{"formula": "AgHfCl6", "sg": "C2/m", "xc": "r²SCAN+rVV10", "hull distance [meV atom⁻¹]": 59, "cohesive energy Ec [eV atom⁻¹]": 3.73, "mass density [g/cm3]": 3.79, "ΔHf (incl. SOC) [eV atom⁻¹]": -1.511}